Computed values

radium strontium oxide RaSr2O3 [No. 164] by r²SCAN -> mean Bader charge (Ra) 1.50 e, mean Bader charge (Sr) 1.54 e, mean Bader charge (O) -1.53 e
C13H9BF2N2O [Cc] by r²SCAN+rVV10 -> mean Bader charge (C) 0.19 e, mean Bader charge (H) 0.11 e, mean Bader charge (B) 2.43 e, mean Bader charge (O) -1.15 e, mean Bader charge (N) -1.55 e, mean Bader charge (F) -0.86 e
RbPbIn2Br5 [Cmc21] by r²SCAN+rVV10 -> mean Bader charge (Rb) 0.85 e, mean Bader charge (Pb) 1.19 e, mean Bader charge (In) 0.72 e, mean Bader charge (Br) -0.70 e
yttrium rhodium arsenide YRh3As2 [No. 12] by r²SCAN -> mean Bader charge (Y) 1.80 e, mean Bader charge (Rh) -0.41 e, mean Bader charge (As) -0.29 e
LaYMg intermetallic [No. 63] by r²SCAN -> mean Bader charge (La) 0.14 e, mean Bader charge (Y) 0.61 e, mean Bader charge (Mg) -0.76 e
Mg3In2Ga2 [C2/m] by r²SCAN -> mean Bader charge (Mg) 1.40 e, mean Bader charge (In) -0.64 e, mean Bader charge (Ga) -1.46 e
Pd9PtBi2 intermetallic [No. 123] by r²SCAN -> mean Bader charge (Pd) -0.12 e, mean Bader charge (Pt) -0.28 e, mean Bader charge (Bi) 0.70 e
lead scandium neptunium oxide PbSc2NpO8 [No. 65] by r²SCAN -> mean Bader charge (Pb) 2.19 e, mean Bader charge (Sc) 2.15 e, mean Bader charge (Np) 2.85 e, mean Bader charge (O) -1.17 e
Ti3NbPd2 intermetallic [No. 123] by r²SCAN -> mean Bader charge (Ti) 1.17 e, mean Bader charge (Nb) -0.66 e, mean Bader charge (Pd) -1.43 e
CaLaAu [P-62m] by r²SCAN -> mean Bader charge (Ca) 1.23 e, mean Bader charge (La) 1.18 e, mean Bader charge (Au) -2.41 e
Ti2GeN [No. 166] by r²SCAN -> mean Bader charge (Ti) 1.49 e, mean Bader charge (Ge) -1.05 e, mean Bader charge (N) -1.92 e
magnesium palladium fluoride MgPdF4 [No. 65] by r²SCAN -> mean Bader charge (Mg) 1.80 e, mean Bader charge (Pd) 1.34 e, mean Bader charge (F) -0.79 e
ordered Sr3In1.5Al0.5 [No. 11] by r²SCAN -> mean Bader charge (Sr) 1.20 e, mean Bader charge (In) -1.67 e, mean Bader charge (Al) -2.16 e
Cs6NbP4 [P63mc] by r²SCAN+rVV10 -> mean Bader charge (Cs) 0.71 e, mean Bader charge (Nb) 1.46 e, mean Bader charge (P) -1.43 e
lanthanum gold silicide La2AuSi [No. 11] by r²SCAN -> mean Bader charge (La) 1.44 e, mean Bader charge (Au) -1.52 e, mean Bader charge (Si) -1.36 e
Ti3V3Pt2 intermetallic [No. 25] by r²SCAN -> mean Bader charge (Ti) 1.09 e, mean Bader charge (V) 0.59 e, mean Bader charge (Pt) -2.52 e
Fr2SeCl6 [Fm-3m] by r²SCAN+rVV10 -> mean Bader charge (Fr) 0.89 e, mean Bader charge (Se) 1.27 e, mean Bader charge (Cl) -0.51 e
ZrPd12Bi3 [P4/mmm] by r²SCAN -> mean Bader charge (Zr) 1.83 e, mean Bader charge (Pd) -0.31 e, mean Bader charge (Bi) 0.62 e
ZrPt4Al3 [R-3m] by r²SCAN -> mean Bader charge (Zr) 1.87 e, mean Bader charge (Pt) -2.08 e, mean Bader charge (Al) 2.15 e
Y5Sn intermetallic [No. 65] by r²SCAN -> mean Bader charge (Y) 0.55 e, mean Bader charge (Sn) -2.28 e
strontium titanium niobium oxide Sr3Ti2NbO9 [No. 164] by r²SCAN+U -> mean Bader charge (Sr) 1.63 e, mean Bader charge (Ti) 2.29 e, mean Bader charge (Nb) 2.71 e, mean Bader charge (O) -1.35 e
Ti6CP2 [No. 12] by r²SCAN -> mean Bader charge (Ti) 1.02 e, mean Bader charge (C) -2.09 e, mean Bader charge (P) -2.02 e
Ba2Co(OH)6 [No. 14] by r²SCAN+U -> mean Bader charge (Ba) 1.63 e, mean Bader charge (Co) 1.40 e, mean Bader charge (O) -1.31 e, mean Bader charge (H) 0.54 e
Hf3Ni4Sb2As2 [No. 121] by r²SCAN -> mean Bader charge (Hf) 1.65 e, mean Bader charge (Ni) -0.61 e, mean Bader charge (Sb) -0.42 e, mean Bader charge (As) -0.82 e